DFT results

We ran r2SCAN on the 121Sb Mössbauer spectrum of AsLaPdRhSb in P4/nmm and found that its Sb isomer shift relative to InSb is 1.01 mm/s, its nuclear quadrupole coupling constant of antimony is 7.18 mm/s, its principal component of the electric field gradient at the antimony site is -16.4 ×10²¹ V/m² and its EFG asymmetry parameter η at the Sb site is 0.00. We ran r2SCAN on Ca5Rh2Zn5 in C2/m and found that its second-order elastic constant C46 is 4.9 GPa.